Computed values

r2SCAN+rVV10 run on am-Ta2O5 with a surface OH concentration of 4.7 per nm², surface O atom (bonded to 2 Ta, and to Ti of the adsorbate; 1.8 Å below the adsorbate-free surface's top heavy atom) beside the adsorbed product of the step O-Ti(OiPr)3* + H2O → O-Ti(OH)(OiPr)2* + iPrOH (earlier: Ti(OiPr)4 binds at O-H and loses OiPr as iPrOH), coverage 0.79 per nm² (remark: one small patch, and a learned potential made the glass; the surface is metastable, as it has a lower form; the product may have lower forms) finished: length of the shortest oxygen–tantalum bond = 1.95 Å, longest O–Ta bond = 2.07 Å, O–Ti bond length to the adsorbate = 2.21 Å